First-principles data

Compound  Space group  System  Functional  Remark  Result
C1 Ga1 V2  P6₃/mmc, hexagonal  gap: HSE06  an index that was given by hand  with an index that was given by hand  two-pitch best-focus delta of the mask 5.7 nm; thickness needed to block 193 nm light to OD 3 66 nm; image contrast of the mask's dense lines 98.4 %; n_film(193 nm) 2.00; imaginary part of the film's refractive index at 193 nm 1.59
Co3Ni8  C2/m  gap: HSE06  Meep, on PBEsol  -  two-pitch best-focus delta of the mask 10.6 nm; image contrast of the mask's dense lines 92.5 %